Computed values

| Compound | Space group | Case | Method | Remark | Result | measured |
|---|---|---|---|---|---|---|
| CrMoWC$_3$ | P3m1 | - | HSE06 | - | calculated band gap 0.00 eV | - |
| InZnSiN$_3$ | Cc | - | PET-MAD-S 1.6 (machine-learned potential) | - | shear modulus (Hill average) 90.34 GPa; Young's modulus (Hill average) 231.5 GPa; Poisson's ratio (Hill average) 0.281; longitudinal speed of sound in a polycrystal 7.118 km/s; transverse speed of sound in a polycrystal 3.928 km/s; elastic Debye temperature 571.9 K | - |
| SnGa$_3$Pd$_4$Ca$_2$ | P$\bar{4}$m2 | - | r2SCAN | - | lattice constant a 4.385 Å; lattice constant c 10.24 Å | - |
| Sc$_5$GeSe$_5$ | P$\bar{1}$ | $\mathrm{V_{Se}}^{×}$ (site 1 of 3), 33 atoms per supercell | HSEsol | - | density of states within about 0.4 eV of the Fermi level 0.319 states/eV per atom | - |
| 2H delafossite AlAgO$_2$ | - | $\mathrm{Pt_{Al}}$, 1 in every 8 substituted | r²SCAN+rVV10 | - | calculated widest gap near the Fermi level 1.425 eV; calculated gap between filled and empty levels 0.000 eV | undoped AlAgO2 (orthorhombic β, Pna21): band gap = 2.95 eV |
| In$_6$ZnSiN$_8$ | P$\bar{4}$2m | $\mathrm{Sn_{Si}}$, 1 in every 4 substituted | HSE06 | doubtful: it includes the strain energy of another functional's geometry | substitution energy 2.93 eV | - |
| ordered Si$_{0.5}$Ge$_{0.5}$O$_2$ | Cmmm | $\mathrm{V_{O}}^{×}$ (next to 2 Ge and 1 Si), 24 atoms per supercell | r2SCAN | - | calculated widest gap near the Fermi level 2.678 eV; calculated gap between filled and empty levels 2.678 eV | - |
| MnCr$_2$Ti | F$\bar{4}$3m | $\mathrm{Cr_{Ti}}^{×}$, 32-site supercell, all Δμ = 0 relative to the elemental phases | r2SCAN | - | defect formation energy 0.33 eV | - |